Si substituting for Co at the coincidence interface of B20 CoSi(001) with two sheets of graphene, substituting on the most open Co site, one antisite atom per 0.77 nm², matched at 4:15 surface cells, rotated by 15°, graphene strained by 0.8% and -3% | r2SCAN+rVV10 (remark: not checked against measurements; an idealized interface, with no sites tried inside the graphene; r2SCAN probably overstates its magnetism; may not be fully relaxed; the host has moments that may be an artifact; the interface was relaxed in a higher electronic state) | energy of the segregated solute minus that of the solute on a substitutional site in bulk CoSi -1.97 eV
Cl in place of Co at the CoSi(001) (B20)/Ru(0001) coincidence interface, A = 0.96 nm² per solute, coincidence lattice of 5:15 surface meshes, azimuthal rotation 11.6°, Ru strained by 2.5% and -1.4% | r2SCAN (remark: not checked against measurements; an idealized interface, with no sites tried inside the Ru; r2SCAN probably overstates its magnetism; may not be fully relaxed; the host has moments that may be an artifact; the interface was relaxed in a higher electronic state) | lowest segregation energy, referenced to a substitutional site in bulk CoSi (negative values favour segregation) -3.00 eV
Ti-for-Co substitution at the B20 CoSi(001)//O-terminated α-quartz SiO2(0001) coincidence interface, Co replaced by a solute atom 1.3 Å from the interface, coverage one solute per 1.54 nm², 8 and 7 surface cells matched, relative rotation 0°, SiO2 strained 2.9% and 1.8% | r2SCAN (remark: not checked against measurements; an idealized interface, with no sites tried inside the SiO2; the partner has distorted; r2SCAN probably overstates its magnetism; the host has moments that may be an artifact; the interface was relaxed in a higher electronic state) | energy of the segregated solute minus that of the solute on a substitutional site in bulk CoSi -2.59 eV
Cu substituting for Co at the coincidence interface of B20 CoSi(001) with Ta-terminated WC-type TaN(0001), one solute atom per 1.54 nm², matched at 8:21 surface cells, rotated by 0°, TaN strained by -0.5% and -1.5% | r2SCAN (remark: not checked against measurements; an idealized interface, with no sites tried inside the TaN; r2SCAN probably overstates its magnetism; the host has moments that may be an artifact; the interface was relaxed in a higher electronic state) | lowest segregation energy, referenced to a substitutional site in bulk CoSi (negative values favour segregation) -0.48 eV